Calculated properties

normal spinel MgAl2O4, Re_Al; HSE; nearest-neighbour Re–O distance, charge state 0: 2.06 Å; displacement of Re from the lattice site in charge state 0: 0.00 Å; nearest-neighbour Re–O distance, charge state -1: 2.13 Å; displacement of Re from the lattice site in charge state -1: 0.01 Å; nearest-neighbour Re–O distance, charge state -2: 2.19 Å; displacement of Re from the lattice site in charge state -2: 0.18 Å
YAG (Y3Al5O12), Re_Y; HSE; nearest-neighbour Re–O distance, charge state +3: 2.02 Å; displacement of Re from the lattice site in charge state +3: 0.00 Å; nearest-neighbour Re–O distance, charge state +2: 2.10 Å; displacement of Re from the lattice site in charge state +2: 0.00 Å; nearest-neighbour Re–O distance, charge state +1: 2.15 Å; displacement of Re from the lattice site in charge state +1: 0.00 Å